First-principles data

KTbSe4 (P4/nbm) by r2SCAN+rVV10 -> density ρ 5.37 g cm⁻³, formation energy with respect to competing phases -3 meV/atom
TiNbAs (Pnma) by DFT-r2SCAN -> density ρ 7.15 g cm⁻³, formation energy with respect to competing phases -12 meV/atom, E_coh per atom 5.46 eV per atom, Fermi-level density of states 0.49 per eV per atom